Simulation summary

r2SCAN gives an interstitial gold atom (Au_{i}) in quartz (silicon dioxide) (P3221) (net spin moment: 0 μB for charge +1, 1 μB for charge 0) (remark: one charge is never the lowest (negative U); this method missed its lab check) a (+1/0) donor level above the valence band of 4.18 eV and a (+1/0) donor level below the conduction band of 2.43 eV.